Simulation summary

With LAK on r2SCAN geometries, we obtain for a Zn atom (bonded to 4 O; 2.95 Å from the defect) at an O vacancy (charge +2; the missing O was bonded to 1 In, 1 Ga and 1 Zn; nearest metals In at 2.1 Å, Zn at 2.2 Å, Ga at 2.4 Å, Zn at 2.9 Å and Zn at 3.0 Å) in InGaZnO4 (amorphous) (remark: such values missed their lab check; a learned potential made the glass) a ⁶⁷Zn quadrupolar coupling constant C_Q of 23.3 MHz.